At the PBEsol+SOC level, Ba2FeCoO6 in Fm-3m, no. 225 shows a theoretical band gap of 0.00 eV.
At the WC level, TlNiAlF6 in P312, no. 149 (+2.4% isotropic strain within the (0001) plane) shows a max. atomic spin moment m_s of 1.701 Bohr magnetons.
According to DFT (PBEsol), Fe2In in P-3m1, no. 164 (keeping the Fe2Al lattice) has an incompressibility of 316 GPa.
According to WC, Pt2Cu3Ga2 in R3m, no. 160 (uniaxial [0001] strain of +3%, laterally clamped) has a DOS within ~0.2 eV of E_F of 0.417 states/eV per atom.